formula; space group; system; method; remark; top optical phonon [cm⁻¹]
trigonal YAl₃Ga₂N₆ (yttrium aluminum gallium nitride); P3m1, no. 156; (0001) biaxial strain, ε = -1.2%; PET-OMat-S (machine-learned potential); without LO-TO splitting; 733
orthorhombic Li₂HOCl; Pnma, no. 62; -; PBEsol; without LO-TO splitting; 3547